monoclinic SrIrSb in #12
functional: r2SCAN+rVV10
reflectance at 450 nm: 42 %
reflectance at 550 nm: 46 %
reflectance at 633 nm: 49 %
reflectance at 650 nm: 49 %

hexagonal LaSc2Zn6 in #191
functional: r2SCAN
d_NN(Zn–Zn): 2.42 angstrom
nearest-neighbour bond length d(Sc–Zn): 3.02 angstrom
nearest-neighbour bond length d(La–Zn): 3.12 angstrom

tetragonal Dy2MgSi2 in #127
functional: r2SCAN
N(E_F): 0.29 per eV per atom

V2Pd9Al in P4/mmm
functional: r2SCAN
occupation n_3d per V atom: 3.6
barycentre of the filled part of the V 3d band referenced to the Fermi energy: -2.04 eV
occupation n_4d per Pd atom: 9.3
barycentre of the filled part of the Pd 4d band referenced to the Fermi energy: -3.07 eV
occupation n_3p per Al atom: 1.9
barycentre of the filled part of the Al 3p band referenced to the Fermi energy: -4.05 eV

monoclinic Sr3Pt2Sn4 in #12
functional: r2SCAN
ħω_p (intraband, unscreened): 2.77 eV
minimum Drude plasma frequency over polarization directions: 2.28 eV
position of the lowest plasmon resonance: 11.51 eV
absorptance averaged over the solar spectrum in the opaque limit: 49 %
luminous transmittance T_lum for a 10 nm thin film: 32 %
hyperbolic spectral bandwidth Δ(ħω): 0.00 eV

Cs4NaU3O12 in Im-3m
functional: r2SCAN
reflectance at 450 nm: 19 %
reflectance at 550 nm: 15 %
reflectance at 633 nm: 13 %
reflectance at 650 nm: 12 %

tetragonal Ba2CuIn4Ga3 in #115
functional: r2SCAN
nearest-neighbour bond length d(Cu–In): 2.73 angstrom
nearest-neighbour bond length d(In–Ga): 2.73 angstrom
nearest-neighbour bond length d(Ba–Ga): 3.61 angstrom

tetragonal KZn2Ge2 in #139
functional: r2SCAN
reflectance at 450 nm: 52 %
reflectance at 550 nm: 50 %
reflectance at 633 nm: 41 %
reflectance at 650 nm: 39 %

tetragonal ordered Zr0.2Ti0.8Ru in #123
functional: r2SCAN
imaginary dielectric function ε_2 (interband only) at 0.5 eV: 18
imaginary dielectric function ε_2 (interband only) at 0.75 eV: 23
imaginary dielectric function ε_2 (interband only) at 1 eV: 20
imaginary dielectric function ε_2 (interband only) at 1.25 eV: 19
imaginary dielectric function ε_2 (interband only) at 1.5 eV: 21
imaginary dielectric function ε_2 (interband only) at 2 eV: 35

orthorhombic YNiHf2N4 in #63
functional: r2SCAN
worst-axis ρ_0λ: 109 ×10⁻¹⁶ Ω m²

triclinic C3BiH9 in #2
functional: r2SCAN+rVV10
elastic stiffness C24: 0.6 GPa
elastic stiffness C25: -1.1 GPa
elastic stiffness C26: -0.9 GPa
elastic stiffness C34: -0.6 GPa
elastic stiffness C35: -0.5 GPa
elastic stiffness C36: 0.9 GPa

orthorhombic ordered SrMg0.5Zn1.5 in #44
functional: r2SCAN
shear modulus of elasticity: 12.8 GPa
Young's modulus (Y): 34.1 GPa
transverse contraction ratio: 0.33
density ρ: 4.00 g/cm³
bulk modulus: 33.3 GPa
elastic anisotropy (universal index): 0.57